Calculated properties

With rev-vdW-DF2, we obtain for the band of the antisymmetric Hf-F stretch of F bonded to three Hf (mixed with the Hf-F stretch of F bonded to two Hf; 3 modes per cell) on fluorinated monoclinic HfO2(-111), with 18.3 F per nm² (1.3 nm² per periodic cell) (remark: not checked against measurements) an infrared intensity I⊥ (per cell, field perpendicular to the surface plane) of 4.7 km/mol.
With rev-vdW-DF2, we obtain for the band of the antisymmetric Ge-H stretch of GeH3 bonded to Ge (2 modes per cell) at the reacting site after the step GeH4(g) → GeH3* + H* (at neighbouring atoms of two dimers in one row (bare Si and bare Ge)) on clean Si(001)-2×1 (2.4 nm² cell) (remark: not checked against measurements; the product may have lower forms) an infrared intensity I⊥ (per cell, field perpendicular to the surface plane) of 12 km/mol.